DFT results

Q: What does DFT (r2SCAN) give for breithauptite (NiSb) (P63/mmc) (remark: not checked against measurements)?
A: The Fermi surface area summed over both spins is 30.3 Å⁻², the mean Fermi velocity is 8.52 ×10⁵ m/s and the density of states at the Fermi level is 0.413 states/(eV atom).

Q: What does RPBE//rev-vdW-DF2 give for splitting of MoO(OH)I2* into co-products MoOI2* and OH* on the (111) face of molybdenum (remark: the barrier may be far too high, as the path may not begin at the reactant's lowest pose; only an estimate, as no saddle converged)?
A: The activation barrier from the adsorbed reactant is 0.93 eV.

Q: What does r2SCAN + transition-state theory with a kT/h prefactor give for an interface-adjacent O vacancy in the Al2O3/In0.5Ga0.5As(001) heterostructure with a cation-terminated In0.5Ga0.5As surface (2.0 Å into the amorphous Al2O3 from interface 1, the upper cation-terminated (001) face of In0.5Ga0.5As against Al2O3, total charge +1, reaction: H in the O vacancy → the vacancy + H on a nearby anion) (remark: one path at one site in one model; the reactants have a lower arrangement; not checked against measurements)?
A: The log10 of the zero-point-corrected forward rate per second (at 125 °C) is 5.0 and the log10 of the zero-point-corrected forward rate per second (at 400 °C) is 8.4.

Q: What does r2SCAN+rVV10 give for wurtzite AlN with Ca on 8.33% of the cation sites and Hf on 8.33% of the cation sites ((0001) film at -2% biaxial strain, one quasi-random Al40Ca4Hf4N48 cell)?
A: The mean Born effective charge of N (perpendicular to c) is -2.62 e and the mean Born effective charge of N (along c) is -2.77 e.

Task: estimate the hybrid DFT (HSE06) result for Heusler ScNi2Ga (relaxed using the r2SCAN functional).
Answer: mean Fermi velocity 6.81 ×10⁵ m/s

Task: estimate the HISS result for an O vacancy with added 2 F near the interface of amorphous SiO2 on amorphous InGaZnO4 (model 2) (1.3 Å into the amorphous InGaZnO4 from interface 2) (remark: one site in one model; a lower structure may be missing; not checked against measurements).
Answer: passivation reaction energy (negative if exothermic) exchanging atoms with F2 molecules (Fermi level at mid-gap of amorphous InGaZnO4) -5.54 eV and passivation reaction energy (negative if exothermic) from 2 HF, releasing H2 (Fermi level at mid-gap of amorphous InGaZnO4) 0.54 eV

Q: What does HSE06 (partly with r2SCAN force constants) + T-matrix and Boltzmann transport give for a tantalum interstitial defect (Ta_i) in 3C-silicon carbide (No. 216) (+3 charge state, 1 × 10²⁰ defects per cm³, at 300 K within the relaxation time approximation, excluding scattering by free carriers) (remark: the same calculation in r2SCAN missed its lab check on dopants that give free carriers; the defect's scattering is probably a little low; may not be converged in the phonon mesh; from a small supercell, whose images affect the defect strongly; rough, as a distortion around the defect is nearly unstable)?
A: The phonon frequency (below which 50% of the heat is carried) is 2.1 THz and the phonon mean free path (below which 50% of the heat is carried) is 290 nm.

Q: What does r2SCAN on HSE06 geometries give for P on N's site in wurtzite AlN (P63mc) (charge +3, spin 1/2, about C1 symmetry, nucleus: N with 4 Al at 1.83 to 1.91 Å, 3.19 Å from the atom with the most spin, mean of 2 alike) (remark: a lower, rearranged state exists)?
A: The quadrupole coupling eQVzz/h of ¹⁴N is 0.43 MHz and the net spin on the atom (in its Voronoi cell) is 0.079 electrons.

Q: What does r2SCAN+rVV10 give for the reaction [C2H5O]* + MoCl5 → Cl* + [C2H5O]MoCl4 at a full inhibitor layer of ethanol (bound by EtOH + OH* → C2H5O* + H2O; 4.7 per nm²), less one molecule per cell, on amorphous Ta2O5 surface bearing 4.7 OH groups per nm² (lateral cell area: 1.27 nm²) (remark: not checked against measurements; in the adsorbed product the ligand only bridges to the surface; one patch of a glass that a learned potential made; the slab has a lower form)?
A: The reaction energy (from the separated reactants to the adsorbed products) is -1.34 eV.

Q: What does scalar-relativistic Hartree-Fock give for an isolated neutral K–Br atom pair (ΔE = E_pair − ΣE_atom, lowest electronic state identified) (remark: not checked against measurements)?
A: The interaction energy (1.1 Å apart) is 90.40 eV, the interaction energy (1.2 Å apart) is 62.37 eV, the interaction energy (1.3 Å apart) is 44.09 eV, the interaction energy (1.4 Å apart) is 32.05 eV, the interaction energy (1.5 Å apart) is 23.40 eV and the interaction energy (1.6 Å apart) is 17.05 eV.

Q: What does HISS give for V_O near the m-HfO2(001)/a-SiO2 interface (interface 1, depth 0.6 Å into a-SiO2, CN(Hf) = 1, CN(Si) = 1) (remark: one site in one model; the same calculation in HSE06 missed its lab check)?
A: The transition level above valence band of monoclinic HfO2 (+2/0) is 4.78 eV and the transition level above valence band of monoclinic HfO2 (0/-1) is 6.17 eV.

Q: What does B2GP-PLYP-D3(BJ)//ωB97X-D3(BJ) give for dissociative electron ionisation of isolated CoF(NH2) (products: CoF, NH2⁺, 2 e⁻) (remark: not checked against measurements; a ground state's spin is unsure)?
A: The thermochemical threshold energy at 0 K is 14.76 eV.

Task: estimate the PBE0-D3(BJ)//ωB97X-D3(BJ) result for the gas-phase dissociative electron attachment e⁻ + WHF5 → WF5⁻ + H (remark: not checked against measurements).
Answer: thermochemical threshold energy at 0 K -0.28 eV

Task: estimate the r2SCAN+rVV10 result for SiH2I2 on Si(100)-(2×1) with each dimer atom capped by a single Cl (molecularly adsorbed at 0.85 per nm²) (remark: at best metastable, as a reacted form is lower in r2SCAN+rVV10).
Answer: net Bader charge on the adsorbate 0.03 e and vacuum level shift on adsorption 0.04 eV

Task: estimate the LAK on r2SCAN geometries result for an In atom (bonded to 5 O at 2.04 to 2.26 Å) in amorphous In-Ga-Zn oxide (In:Ga:Zn = 1:1:4) (defect-free, quenched sample 2) (remark: such values missed their lab check, which had only other elements; a learned potential made the glass).
Answer: quadrupole coupling C_Q of ¹¹⁵In -257 MHz

Task: estimate the r2SCAN-D4//ωB97X-D3(BJ) result for the gas-phase abstraction Ir(EtCp)(chd) + OH → Ir(cyclo[C(CHCH3)CHCHCHCH])(chd) + H2O (chd: 1,3-cyclohexadiene) (remark: the same calculation in ωB97M-V missed its lab check on transition metals' reaction enthalpies).
Answer: reaction enthalpy at 298 K -129.1 kJ/mol

Q: What does RPBE//rev-vdW-DF2 give for the reaction acac* + HI* → Hacac* + I* on Ni(111) (Hacac: acetylacetone (enol), acac: acetylacetonate)?
A: The activation barrier from the separately adsorbed reactants is 0.13 eV.

Task: estimate the r2SCAN+rVV10 result for monoclinic (P21/c) ZrO2 with Ta on 6.25% of the cation sites and N on 3.12% of the anion sites (stress-free, one quasi-random Zr30Ta2O62N2 cell) (remark: not checked against measurements).
Answer: shortest edge of the pseudocubic cell 5.123 Å, middle edge of the pseudocubic cell 5.213 Å and longest edge of the pseudocubic cell 5.299 Å

Q: What does scalar-relativistic Hartree-Fock give for an isolated neutral S–Sr atom pair (lowest-energy spin-unrestricted solution found) (remark: unlike r2SCAN's)?
A: The net number of unpaired spins (1.2 Å apart) is 0.00 and the net number of unpaired spins (1.6 Å apart) is 2.

Task: estimate the r2SCAN+rVV10 on rev-vdW-DF2 geometries result for an ordered monolayer of the phosphonic acid C4H11O3P (R-PO(OH)2 → RPO3H* + H*, R = butyl, H* on a surface anion) on bare anatase TiO2(101) (5.17 molecules per nm², 2 per cell) (remark: this kind of calculation missed its lab check; such changes were mostly too negative; protons moved, so the layer isn't quite the equation's product).
Answer: change in work function on coating (the step in the vacuum level, with no band bending) -1.49 eV

Task: estimate the DFT (r2SCAN) result for Ge (Fd-3m) with Sn on 0.781% of the Ge sites (3.4×10²⁰ cm⁻³) (periodic array of neutral dopants, at the undoped r2SCAN lattice, no spin-orbit coupling, conduction band edge taken at L) (remark: not checked against measurements).
Answer: shift of the valence band edge on doping (aligned at the host's cores) 0.011 eV, spectral weight kept by the valence band edge 99 %, share of the valence band edge on Sn 1.3 %, shift of the conduction band edge on doping (aligned at the host's cores) 0.008 eV, spectral weight kept by the conduction band edge 99 % and share of the conduction band edge on Sn 0.5 %

Q: What does rev-vdW-DF2 give for decomposition of surface-bound CN into carbon and N adatoms on Ru(10-15) (remark: not checked against measurements)?
A: The reaction energy (each species adsorbed separately) is -0.02 eV.

Q: What does CCSD(T)//ωB97X-D3(BJ) give for electron-impact cracking of MoH(CO)3 gas to Mo(CO)3⁺ + H + 2e⁻ (remark: not checked against measurements)?
A: The thermochemical threshold energy at 0 K is 9.74 eV.

Q: What does BEEF-vdW on rev-vdW-DF2 geometries give for an ordered monolayer of the thiol C11H25NS (R-SH → RS* + H*, R = 11-aminoundecyl, H* on a surface anion) on clean alpha-Al2O3 (0001) (remark: not checked against measurements; a small difference, which magnifies errors)?
A: The reaction energy per added molecule (on going from 2.56 to 3.41 per nm², negative if favourable) is -2.0 eV and the reaction energy per added molecule (on going from 3.41 to 5.11 per nm², negative if favourable) is -1.5 eV.